According to HSEsol, intermetallic CrAu4 [C2/m, monoclinic] has a calculated band gap Eg of 0.00 eV.